First-principles data

At the r²SCAN level, an iron interstitial (Fe_i) in 4H-SiC in No. 186 (4H polytype, charge state +2) shows a Fe–Si interatomic distance (3 closest Si neighbours) of 2.11 angstrom, a Fe–Si bond-stretching stiffness for each of the 3 Si atoms closest to Fe of 13.4 eV/Å², a Fe–C interatomic distance (3 closest C neighbours) of 2.13 angstrom, a Fe–C bond-stretching stiffness for each of the 3 C atoms closest to Fe of 5.8 eV/Å², a Fe–C distance (4th to 6th nearest C atoms) of 2.18 angstrom and a Fe–C stretching force constant for the 4th to 6th nearest C atoms of 3.8 eV/Å².
At the HSE level, an iron dopant on a germanium site (FeGe) in zinc-blende Ge0.5Si0.5 in No. 216 (modeled as ordered, uncharged defect) (remark: from a small supercell, whose images affect the defect strongly) shows a Fe–Si interatomic distance (4 closest Si neighbours) of 2.27 angstrom and a Fe–Si bond-stretching stiffness for each of the 4 Si atoms closest to Fe of 8.1 eV/Å².
At the GGA-PBEsol level, an iron interstitial (Fe_i) in diamond cubic Si in No. 227 (neutral defect with 2 unpaired electrons) (remark: from a small supercell, whose images affect the defect strongly) shows a Fe–Si interatomic distance (4 closest Si neighbours) of 2.39 angstrom, a Fe–Si bond-stretching stiffness for each of the 4 Si atoms closest to Fe of 3.1 eV/Å², a Fe–Si distance (5th to 10th nearest Si atoms) of 2.71 angstrom and a Fe–Si stretching force constant for the 5th to 10th nearest Si atoms of 0.7 eV/Å².